Simulation summary

r²SCAN+rVV10 predicts that RuIF5 (space group P-1) has a density of 4.51 g/cm³ and a cohesive energy of 3.42 eV/atom. r²SCAN+U gives SrNi3O6 (space group No. 167) a density of 4.79 g/cm³ and an energy above competing phases of 20 meV/atom.